Simulation summary

| formula | system | method | remark | result |
|---|---|---|---|---|
| CH3C(C)CHCC/Ru(0001) | - | r2SCAN+rVV10//rev-vdW-DF2 | the same calculation in rev-vdW-DF2 missed its lab check | formation energy relative to CH4(g) and H2(g) 6.09 eV |
| atomic H adsorbed on Al-terminated γ-TiAl(110) | - | rev-vdW-DF2 | this method missed its lab check | formation energy with H2(g) as the reference state -0.57 eV |
| Cl at an interstitial site in low-density amorphous InGaZnO4, ρ = 4.75 g cm⁻³ | site where it sits as a chloride ion in charge state -1, Cl bonded to two In atoms at 2.56 and 2.74 Å, EF at the CBM, relative to ½Cl2 | DD-PBE0 | a learned potential made the glass; not checked against measurements; one site in one model | defect formation energy, q = -1 -2.56 eV |
| cyclo[C(CH2)CCCHCH] adsorbed on Sc/Si-terminated ScSi(010) (axes c < a < b) | - | rev-vdW-DF2 | this method missed its lab check | formation energy relative to CH4(g) and H2(g) 6.16 eV |